SevenNet-0 (machine-learned potential) gives WMoN2 (Pmm2) (-2% biaxial strain in the (010) plane) a mean atomic volume of 10.1 Å³ per atom. r2SCAN predicts that BaSrNb2O6 (P4/mmm) has a density of states at the Fermi energy of 0.250 states/eV per atom.